Simulation summary

formula & symmetry & system & functional & remark & result \\
\hline
water-solvated [RuO$_4$] complex & - & tetrahedral shape, 2S + 1 = 1 & B3LYP-D4/C-PCM with no outer waters & - & bond length R(Ru–O$_{oxo}$) 1.680 Å \\
reaction Co(O)H$_2$(g) + e⁻ → Co(O)H⁻(g) + H(g) & - & - & PBE0-D3(BJ)//ωB97X-D3(BJ) & not checked against measurements; the double hybrid and the other functionals disagree; a species has a lower, rearranged form; the neutral has a lower form & reaction threshold energy from thermochemistry at 0 K -0.94 eV \\
aqueous-phase scission of the silicon–oxygen bond in Si(OSiH$_3$)$_2$(OH)-OSiH$_3$ (a molecular model for SiO$_2$) by H$_3$PO$_4$ & - & plus 3 explicit H2O, etchant conc. 1 M, proceeding associatively & LC-ωPBE-D3(BJ)/SMD//B3LYP-D4 & this method missed its lab check & Gibbs energy of activation at 25 °C taken as the largest increase from the reactants or any preceding minimum 75.0 kJ/mol; base-10 logarithm of the per-bond Eyring rate in s⁻¹ at 25 °C and an etchant concentration of 1 mol L⁻¹ -0.3 \\
(0001) face of 4H-SiC, each outermost silicon atom capped by one OH, after exchanging 12.2 OH per square nanometer for fluorine & - & 0.98 nm^2 surface supercell & r2SCAN+rVV10 & a rebuilt layer, which a real surface needn't reach; on the hexagonally stacked one of this polytype's two terraces; the starting surface has a lower form & ⟨q$_{Bader}$⟩ before modification, surface Si sites taking up 1 added F 3.03 e; mean net atomic charge (Bader) after modification, surface Si with 1 added F neighbours 3.04 e; average initial length of the Si–C back bonds left unbroken by the modification, for surface Si atoms that bond to 1 added F 1.874 Å; mean d(Si–C) of intact back bonds, post-modification, surface Si with 1 added F 1.875 Å \\
clean Si(001)-(2×1) apart from the reaction site & - & reaction BH2* → BH* + H* (decomposition of an adsorbed fragment; the group's H moves to a surface Si atom that is three or more bonds from its site, and its B atom bonds to a surface Si atom that is two bonds from its site) at the two atoms of one dimer (Si-BH2 and Si-H), periodic surface cell, 2.36 nm² & HSE06-D3(BJ)//r2SCAN+rVV10 & r2SCAN+rVV10 missed its lab check on barriers; a bare dimer is flat rather than buckled in some state; a spin crossing wasn't calculated; a structure isn't fully relaxed; its electronic state is in doubt; the surface rearranged as it relaxed & activation barrier 1.94 eV; activation energy of the reverse reaction 2.38 eV \\
CoSi$_2$ & Fm-3m, No. 225 & off-center O_Co & PBEsol + defect scattering theory & not checked against measurements & residual resistivity increase per at.% of defects, dilute limit 21.9 μΩ cm per at.% \\
NaTaO$_3$ crystallized in a perovskite lattice & - & (001) thin film at a biaxial misfit strain of -1%, Pnma symmetry, a ≤ b in pseudocubic notation & PBEsol & not checked against measurements & unit-cell dimension a 3.852 Å; b 3.852 Å; lattice constant c 3.914 Å; volume per formula unit 58.06 Å³; mean interoctahedral B–X–B bond angle 156.8 ° \\
gas-phase reaction Ti(NMe2)3(dmp) → Ti(NMe2)3 + dmp & - & dmp: 3-dimethylaminopropyl & a collision-limit estimate on ωB97M(2)//PBE0-D3(BJ) & not checked against measurements & upper limit of log10 k∞ (k∞ in s⁻¹) at 200 °C -9.8; upper limit of log10 k∞ (k∞ in s⁻¹) at 300 °C -4.3; upper limit of log10 k∞ (k∞ in s⁻¹) at 400 °C -0.4 \\
MgF$_2$(110) surface & - & reaction Mg* + 2 F* + 2 Ga(NMe2)3(g) → Mg vacancy + Mg(NMe2)2(g) + 2 GaF(NMe2)2(g) at a top Mg atom (originally bonded to 5 F), 1.58 nm^2 surface supercell & HSE06-D3(BJ)//r2SCAN+rVV10 & r2SCAN+rVV10 missed its lab check on which materials etch & ΔE$_{overall}$ per atom removed 7.36 eV \\
amorphous Al$_2$O$_3$ surface bearing 7.2 OH groups per nm² & - & isopropoxodimethylaluminium adsorbed on a full inhibitor layer of acetylacetone (enol) (bound by Hacac + OH* → C5H7O2* + H2O; 3.6 per nm²), simulation cell cross-section 1.11 nm² & rev-vdW-DF2//r2SCAN+rVV10 & not checked against measurements; one patch of a glass that a learned potential made; the slab has a lower form & ΔE$_{ads}$ for the molecularly adsorbed state (negative = stable) -1.43 eV \\
rutile GeO2 & P42/mnm & vacancy of Ge, charge -1, spin 1/2, about Cs symmetry & r2SCAN on HSE06 geometries & the state is in doubt & summed spin population Σρ(Ge) 0.00 electrons; summed spin population Σρ(O) 1.00 electrons \\
surface reaction *HF → *F + *H on the Ir(211) surface already carrying 14.6 fluorine atoms per nm² & - & cell cross-section 1.09 nm^2 & r2SCAN+rVV10//rev-vdW-DF2 & not checked against measurements; an adsorbed state may be short-lived; the layer rearranges into a higher form than its reference, and a lower one may exist; the layer has a lower arrangement that the search missed & ΔE of reaction with adsorbates at infinite separation 0.79 eV \\